In the lab, CuSe2 (phase not stated) shows a formation enthalpy of -10.3 kcal/mol (298 K).
Q: What does HSE06 give for CuSe2 (copper diselenide) (P63/mmc) (remark: doubtful: it includes the strain energy of another functional's geometry)?
A: The enthalpy of formation is -0.1 eV atom⁻¹.

Task: estimate the PBEsol result for Cd2ZnHg3S3Se3 (Cm).
Answer: enthalpy of formation -0.4 eV atom⁻¹

Task: estimate the LDA result for Cu2HgSiSSe3 (Cm).
Answer: enthalpy of formation -0.3 eV atom⁻¹

Q: What does r²SCAN give for Ba3Pb2Nb4O15 (P3m1)?
A: The enthalpy of formation is -2.9 eV atom⁻¹.

Q: What does r²SCAN give for SrLaCuSe3 (P21/m)?
A: The enthalpy of formation is -1.8 eV atom⁻¹.

Task: estimate the HSE06 result for Ti6C3O2 (C2/m) (remark: doubtful: it includes the strain energy of another functional's geometry).
Answer: enthalpy of formation -1.7 eV atom⁻¹

Measurements on ZnGeP2 (I-42d) find a formation enthalpy of -96.7 kJ/mol.
Task: estimate the r²SCAN result for chalcopyrite zinc germanium diphosphide.
Answer: enthalpy of formation -0.3 eV atom⁻¹

Q: What does PBEsol give for La2Pd6Al (P-3m1)?
A: The enthalpy of formation is -0.8 eV atom⁻¹.

Task: estimate the PET-OMat-S (machine-learned potential) result for CoPdNi5 (R3m).
Answer: enthalpy of formation 0.1 eV atom⁻¹

Task: estimate the r²SCAN result for VIn4 (Im-3m).
Answer: enthalpy of formation 0.0 eV atom⁻¹

Task: estimate the PBEsol+D3(BJ) result for La2GeI2 (R-3m).
Answer: enthalpy of formation -1.6 eV atom⁻¹

Q: What does PBEsol give for Sr4BiSbO (Cmcm)?
A: The enthalpy of formation is -1.6 eV atom⁻¹.